DFT results

compound	symmetry	method	remark	difference between the lowest direct and fundamental band gaps (E_dir − E_g) in DD-r2SCANH [eV]
InGaAl2O6	C2/c	DD-r2SCANH with spin-orbit coupling	-	0.00
YHf5Zr10O29F	P1	DD-r2SCANH with spin-orbit coupling	-	0.09
Nb₂Mo₂O₁₁	Imm2	DD-r2SCANH with spin-orbit coupling	-	0.83
K₂TiGeO₅	P4/nmm	DD-r2SCANH with spin-orbit coupling	-	0.13
LaTeCl	Pnma	DD-r2SCANH with spin-orbit coupling	-	0.00
Pb₂BeSi₂O₇	P4₂/mnm	DD-r2SCANH with spin-orbit coupling	-	0.00
GeOsS	Pmn2₁	DD-r2SCANH with spin-orbit coupling	-	0.22
double perovskite Ba₂MgWO₆	-	DD-r2SCANH with spin-orbit coupling	-	0.06
MgIn₂SnN₄	I4̄	DD-r2SCANH with spin-orbit coupling	-	0.00
GaAsS4	I-4	DD-r2SCANH with spin-orbit coupling	-	0.49
Zn2Sb(BO3)3	C2/c	DD-r2SCANH with spin-orbit coupling	-	0.12
SrCa2GeS4	Cm	DD-r2SCANH with spin-orbit coupling	-	0.00
Rb₃Nd₃SeS₅	P6₃	DD-r2SCANH	4f levels left out	0.33
ZnAl₂O₄ spinel	-	DD-r2SCANH with spin-orbit coupling	-	0.00
SrMgCdP₂	P2₁/m	DD-r2SCANH with spin-orbit coupling	-	0.09
AlGeTe	R3̄m	DD-r2SCANH with spin-orbit coupling	-	0.00
Mg4ZnO5	I4/m	DD-r2SCANH with spin-orbit coupling	-	0.49
Ba₂(O₂)(OH)₂	C2/m	DD-r2SCANH with spin-orbit coupling	-	0.10
chalcopyrite BeSiN₂	I4̄2d	DD-r2SCANH	-	0.00
CuAu-type InGaAs₂	-	DD-r2SCANH with spin-orbit coupling	-	0.00
HoPaO₄	I4₁/amd	DD-r2SCANH	4f levels left out	0.22
RaHgTe₂	I4/mcm	DD-r2SCANH with spin-orbit coupling	-	0.17
alpha-LiFeO2-type LiInO₂	-	DD-r2SCANH with spin-orbit coupling	-	0.72
delafossite AgScO2	R-3m	DD-r2SCANH with spin-orbit coupling	-	0.67